| compound | symmetry | case | functional | remark | ω_max(Γ) [1/cm] |
|---|---|---|---|---|---|
| Ga4PAsSb2 | P3m1, trigonal | - | r2SCAN | without LO-TO splitting | 351 |
| IrWGe | F-43m, cubic | - | PBEsol | without LO-TO splitting | 217 |
| Ag4Rh | I4/m, tetragonal | uniaxial strain ∥ [001]: +2.4%, transverse dimensions constant | PET-OMat-S (machine-learned potential) | without LO-TO splitting | 156 |
| Li2AuBr | Fm-3m | - | PBEsol | without LO-TO splitting | 234 |